First-principles data

At the r2SCAN level, a (001) slab of orthorhombic dicalcium silicide shows an IP of 2.7 eV.

According to r2SCAN+rVV10, a (011) slab of thorium diselenide [Pnma] has an IP of 5.7 eV.

At the r2SCAN+D4 level, a (100) slab of W₂O₅I₂ [C2/c] shows an IP of 5.8 eV.

At the r2SCAN level, a (011̄1) slab of NaLi₃S₂ [P3̄m1] shows an IP of 4.7 eV.

According to r2SCAN+rVV10, the (110) surface of chalcopyrite ZnSnAs2 [I-42d] has an IP of 5.1 eV.

According to r2SCAN, a (211) slab of orthorhombic-I hafnium oxide [Pbca] has an IP of 7.0 eV.

At the r2SCAN level, a (310) slab of Y₂CuTe₄ [Fd3̄m] shows an IP of 5.0 eV.

At the r2SCAN level, a (111) slab of Cs₆CaSn₈ [Pa3̄] shows an IP of 2.8 eV.

At the r2SCAN+rVV10 level, a (001) slab of LiHg₂InS₄ [I4̄2m] shows an IP of 6.2 eV.

At the r2SCAN level, a (110) slab of SbO(AsO₄) [C2/c] shows an IP of 9.1 eV.

At the r2SCAN level, a (010) slab of Mg₂GaSbN₄ [Pmn2₁] shows an IP of 4.9 eV.

At the r2SCAN level, a (010) slab of Rb₆As₂TeSe₃S₄ [P1̄] shows an IP of 4.0 eV.

According to r2SCAN, a (101̄4) slab of MgAl₃SbO₈ [R3̄m] has an IP of 8.1 eV.

According to r2SCAN, a (010) slab of CsCuHfS₃ [Cmcm] has an IP of 1.5 eV.

At the r2SCAN level, the (110) surface of YAs [F-43m] shows an IP of 4.3 eV.

At the r2SCAN level, the (001) surface of CsFeMoO5 [P21] shows an IP of 5.8 eV.